{"formula": "bare, unpassivated (-111) surface of the monoclinic polymorph of HfO2", "case": "surface Hf atom (bonded to 6 O, and to O of the adsorbate; 1.4 Å below the adsorbate-free surface's top heavy atom; one of 2 alike) beside reacted CF3COOH (split into C2F3O2 (on Hf) and H (on O)), coverage 0.76 per nm²", "xc": "HSE06 ΔSCF on r²SCAN+rVV10 geometries", "remark": "its lab check passed, but had no case like this; other products may be lower; less sure for a transition metal in a compound", "XPS chemical shift of Hf 4f7/2 from the substrate component [eV]": 0.05}